BaCuAlP2 (space group Cmme, #67) by r2SCAN → formation energy -0.8 eV per atom